With binary-encounter-Bethe (BEB) theory on G0W0 levels//ωB97X-D3(BJ), we obtain for gaseous CoOI (name: iodooxocobalt) (remark: not checked against measurements) a total electron-impact ionization cross section at 70 eV of 9.98 Å², a total electron-impact ionization cross section at 100 eV of 9.72 Å², a total electron-impact ionization cross section at 200 eV of 7.98 Å², a total electron-impact ionization cross section at 500 eV of 4.96 Å² and a total electron-impact ionization cross section at 1000 eV of 3.10 Å².

With r2SCAN on r2SCAN+rVV10 geometries, we obtain for a surface O atom (bonded to H and Zn, and to Sn of the adsorbate; donating an H bond to O; 0.6 Å above the adsorbate-free surface's top heavy atom) beside the adsorbed product of the step O-H* + Sn(tBu)(NMe2)3 → O-Sn(tBu)(NMe2)2* + HNMe2 on hydroxylated wurtzite ZnO(0001), with 5.6 bridging OH per nm² (coverage 0.92 per nm²) (remark: the slab has an unscreened polarization field; the product may have lower forms) a Bader charge on O in the ground state of -1.30 e and a Bader atomic charge q(O) in the core-hole final state, hole charge counted of -1.03 e.

With r2SCAN+rVV10, we obtain for the reaction GeH2* → GeH* + H* (decomposition of an adsorbed fragment; the group's H moves to a surface Ge atom that is bonded to its site) bridging neighbouring atoms of two dimers in one row (Ge and Ge) on otherwise clean Ge(001)-2×1 (2.56 nm² cell) (remark: not checked against measurements; the surface rearranged as it relaxed) a ΔEr (product at best site found) of -0.74 eV.

With binary-encounter-Bethe (BEB) theory on Hartree-Fock orbitals with an ωB97M-V threshold, we obtain for gaseous BMe2(CH2SiMe3) (name: dimethyl(trimethylsilylmethyl)borane) (remark: not checked against measurements) a Maxwellian electron-impact ionization rate coefficient at Te = 2 eV of 3.5e-16 m³/s, a Maxwellian electron-impact ionization rate coefficient at Te = 3 eV of 3.4e-15 m³/s, a Maxwellian electron-impact ionization rate coefficient at Te = 5 eV of 2.5e-14 m³/s and a Maxwellian electron-impact ionization rate coefficient at Te = 10 eV of 1.5e-13 m³/s.

With hybrid DFT (HSE06), we obtain for the complex formed by Ga replacing Al and C replacing O in sapphire (Al2O3) (charge -1, spin 1/2, about C1 symmetry, nucleus: O with 4 Al at 1.86 to 1.94 Å, 2.87 Å from the atom with the most spin) a ¹⁷O A_iso of -9.07 MHz, an anisotropic ¹⁷O hyperfine coupling constant b (A∥ = a + 2b) of -2.51 MHz, an e²qQ/h for ¹⁷O of 2.24 MHz, an electric field gradient asymmetry parameter of 0.72, an integrated spin magnetization in the atom's Voronoi volume of 0.015 electrons and a s-orbital spin population in the atom's PAW sphere of 0.001 electrons.

With DFT (r2SCAN), we obtain for V at the [1-210](10-12) STGB in hcp Ru (tilt axis [1-210], boundary plane (10-12)) (most stable solute configuration, Γ = 1/0.69 atoms/nm²) a shortest V–Ru interatomic distance involving the solute of 2.49 angstrom, a net Bader charge of the V solute of 1.14 e and a site volume of the V solute from Voronoi tessellation of 12.6 Å³.

Calculations on the complex formed by Ta replacing Hf and Sr replacing Hf in ferroelectric orthorhombic HfO2 (charge -2, spin 1/2, about C1 symmetry, nucleus: Hf with 7 O at 2.03 to 2.25 Å, 3.37 Å from the atom with the most spin) with PBEsol on HSE06 geometries (remark: hardly checked against measurements for such a metal; the electron may be partly the host's own; the isotropic part lacks core polarization) yield a ¹⁷⁷Hf isotropic hyperfine parameter a_iso of 9.15 MHz and a ¹⁷⁷Hf anisotropic hyperfine parameter b (A∥ = a + 2b) of -0.42 MHz.

With r2SCAN molecular dynamics, we obtain for one impact of a neutral 25 eV Ne atom on Si(100)-(2×1) with Br-saturated dimers (1 Br on each dimer Si) (impinging normally, impact parameters 0.93 Å (Br, 2.1 Å above the top) and 0.70 Å (Si, at the top), slab 0 K, at the peak-force instant for the projectile) (remark: one trajectory, not a mean) a force on the incident particle of 37.0 eV/Å, a distance r from the incident particle to the nearest Br atom of 1.46 angstrom, a projectile depth d below the host's uppermost atom (d < 0 above it) of -3.07 angstrom and an instantaneous projectile kinetic energy of 11.21 eV.

Calculations on N/RuO2(110) (single adatom, bare surface) with r2SCAN+rVV10 (remark: not checked against measurements; the adatom is metastable, as it's lower once it enters or rearranges the surface; the slab's magnetism may be an artefact) yield a ΔE_ads from the free atom (negative = exothermic) of -3.700 eV.

With r2SCAN ΔSCF, we obtain for a Ga atom (neighbours O at 1.85, 1.87, 1.87 and 1.90 Å; nearest metal Ga at 2.97 Å; 2.41 Å from the defect) at interstitial H (charge +1; as a hydroxyl; nearest metals Ga at 2.4 Å, Ga at 2.7 Å, Ga at 3.1 Å, Ga at 3.3 Å and Ga at 3.3 Å) in amorphous Ga2O3 (remark: not checked against measurements; a learned potential made the glass; without the cell's charged background, about 0.2 eV higher per unit of positive charge) a Ga 2p core-level shift (CLS) from the mean Ga binding energy in the pristine film of 0.70 eV.

Calculations on one F atom on free-standing monolayer 1H-WSe2 with two Se vacancies, one in each face and as close as they can be (where it comes down on the surface) with HSE06-D3(BJ) on r2SCAN+rVV10 geometries yield a M_tot (spin) of 1 Bohr magnetons and a calculated occupied–unoccupied gap at the Brillouin-zone centre (79-atom periodic sheet) of 0.96 eV.

With DD-PBE0 on HSE06 geometries, we obtain for the complex formed by Mg replacing Zn and Li replacing Zn in InGaZnO4 (P2/m) (Ga and Zn ordered in rows, charge 0, spin 1/2, about C1 symmetry, nucleus: Ga with 4 O at 1.84 to 1.88 Å, 2.65 Å from the atom with the most spin) (remark: the isotropic part lacks core polarization) a gallium-69 contact hyperfine constant of -32.2 MHz and a dipolar hyperfine coupling T(⁶⁹Ga) (A∥ = A_iso + 2T) of -0.32 MHz.

With r2SCAN+rVV10, we obtain for the reaction O-Sc(C5H5)2* + H2O → O-Sc(C5H5)(OH)* + CpH (co-reactant's ligand exchange; following O-H* + ScCp3 → O-Sc(C5H5)2* + CpH; the grafted Sc is bonded to one O and one OH of the surface) on hydroxylated α-cristobalite SiO2(101) (single silanols, 4.9 OH/nm²) (lateral cell size 1.63 nm²) (remark: includes a rearrangement of the surface) a zero-point vibrational energy (ZPVE) correction to the adsorption energy prior to reaction of 0.09 eV.

With PBEsol on HSE06 geometries, we obtain for the complex formed by Sr replacing Hf and Mg replacing Hf in ordered Hf0.5Zr0.5O2 (Pc) (polar orthorhombic phase, Hf and Zr in alternate (001) planes, charge -1, spin 1/2, about C1 symmetry, nucleus: O with 1 O at 1.33 Å, 1 Mg at 2.04 Å, 1 Sr at 2.42 Å and 1 Zr at 2.50 Å, 1.33 Å from the atom with the most spin) (remark: this charge is never the stable one) a ¹⁷O A_iso of -19.7 MHz, an anisotropic ¹⁷O hyperfine coupling constant b (A∥ = a + 2b) of -67.2 MHz and an integrated spin magnetization in the atom's Voronoi volume of 0.379 electrons.

Calculations on Ni replacing Ce in cubic CeO2 (growth conditions chosen to minimise the dopant's formation energy, chemical potentials of -1.31 eV (Ni) and -8.97 eV (Ce) referenced to the elements) with r2SCAN with HSE06 band edges (remark: not checked against measurements) yield a defect formation energy at the valence band maximum (q = -2) of 6.87 eV and a defect formation enthalpy with the Fermi energy at midgap of 3.12 eV.

With harmonic transition-state theory on RPBE//rev-vdW-DF2, we obtain for the reaction AlH3(N(CH3)3)* → AlH2(N(CH3)3)* + H* on Al-terminated Al3Ta(110) precovered with 17.9 Ta per nm² (lateral cell area: 1.4 nm²) (remark: a bond is so stretched that an adsorbate may be little more than its pieces; an adsorbed state may be short-lived; it may split as it lands; no saddle, as the path falls straight to the products; may be too fast, as any rise to the separated fragments isn't counted) a decadic logarithm of the forward rate coefficient in s⁻¹ at 200 °C of 12.1, a decadic logarithm of the forward rate coefficient in s⁻¹ at 300 °C of 12.3 and a decadic logarithm of the forward rate coefficient in s⁻¹ at 400 °C of 12.4.

With rev-vdW-DF2, we obtain for AlCl2 adsorbed on AlCl-precovered Ir(111) with 4.8 AlCl per nm² (lateral cell area: 1.03 nm²) a net Bader charge of the adsorbate of 0.61 e, a ΔWF on adsorption of 0.36 eV and a highest harmonic wavenumber of the adsorbate of 459 cm⁻¹.

Calculations on random substitution of copper by bromine in Cu (Fm-3m) (2.9 defects per 100 lattice sites) with r2SCAN on PBEsol geometries yield a g(EF), electronic density of states per atom at the Fermi level of 0.28 states/(eV atom).

With optB88-vdW//rev-vdW-DF2, we obtain for cleavage of hydrogen from surface-bound HN(CH3)2, with N(CH3)2 and H both staying adsorbed, on NiAl(100) terminated by aluminum (remark: not checked against measurements) a reaction energy with each species adsorbed separately of -0.70 eV.

Calculations on the complex formed by Fe replacing Ga and Ca replacing Ga in wurtzite GaN (P6_3mc) (lowest-energy configuration for each charge state) with hybrid DFT (HSE06) (remark: not checked against measurements) yield a P_min (q = -1, EF at VBM), lowest principal value of the elastic dipole tensor Pij (P > 0 for expansion) of 13.1 eV, a second-largest principal value of the elastic dipole tensor Pij at q = -1 with the Fermi level at the valence band edge (positive sign for expansion) of 15.5 eV and an elastic dipole tensor, max. principal value (q = -1, EF at VBM, > 0 for expansion) of 15.9 eV.

Calculations on the complex formed by Si replacing Al and Hf replacing Al in wurtzite AlN (charge -1, spin 1/2, about Cs symmetry, nucleus: Al with 4 N at 1.88 to 1.90 Å, 5.29 Å from the atom with the most spin, mean of 2 alike) with r2SCAN on HSE06 geometries yield a ²⁷Al quadrupolar coupling constant of 1.70 MHz and an integrated spin magnetization in the atom's Voronoi volume of 0.004 electrons.

With r2SCAN on HSE06 geometries, we obtain for Y replacing Ge in rutile GeO2 (P4_2/mnm) (charge +1, spin 1, about C2v symmetry, nucleus: O with 3 Ge at 1.88 to 1.92 Å, 2.59 Å from the atom with the most spin, mean of 4 alike) (remark: in a test radical the isotropic part was over 25% off the all-electron value) a ¹⁷O A_iso of -4.35 MHz and an anisotropic ¹⁷O hyperfine coupling constant b (A∥ = a + 2b) of -5.15 MHz.

Calculations on a primary knock-on silicon atom in Si2N2O (sinoite structure (c < b < a), 3 N and 1 O neighbours, 200-atom cell, 0 K, knock-on about 3° from [010], 31° from a bonded-neighbour direction, line of flight 0.9 Å from the N atom 1.5 Å ahead, one 51.4 eV recoil event) with HSE06 on r2SCAN geometries (remark: not checked against measurements) yield an excess energy of the relaxed damaged cell over the undamaged cell of 14.20 eV.

With r2SCAN + T-matrix and Boltzmann transport, we obtain for a Pt interstitial defect in cubic InP (F-43m) (charge state 0, defect concentration 1×10²⁰ cm⁻³, T = 300 K, within the RTA) (remark: this method missed its lab check; rough, as an atom is too loosely held to be harmonic) an upper cutoff frequency for 50% of the cumulative phonon thermal conductivity of 1.7 THz and a phonon mean free path (MFP) at which cumulative κ reaches 50% of the total of 80 nm.